{"formula": "θ-TaN(0001), with a full layer of NH in the places of the next N versus amorphous HfO2 with 6.7 OH per nm²", "case": "initial uptake of MoO2Cl2 with no inhibitor, precursor at 10 Pa", "xc": "transition-state theory on r²SCAN+rVV10 (no better than guessing on published processes)", "remark": "this method missed its lab check on sticking probabilities; first steps on ideal surfaces, not a film's selectivity; one patch of a glass that a learned potential made; this approach missed its lab check on selectivity", "log10(r(NH-covered TaN)/r(HfO₂)) at 250 °C": -4.3}